| Crystal | Space group | Method | Result |
|---|---|---|---|
| Na3LiI4 | Cmmm, #65 | DFT-PBEsol | theoretical largest eigenvalue gap in the neighborhood of the Fermi level 3.691 eV; theoretical gap between the highest occupied and lowest unoccupied levels 3.691 eV |
| CsCaMnCl6 | C2, #5 | DFT-HSE06 | theoretical largest eigenvalue gap in the neighborhood of the Fermi level 2.150 eV; theoretical gap between the highest occupied and lowest unoccupied levels 2.059 eV; highest spin moment of any atom 3.852 μB |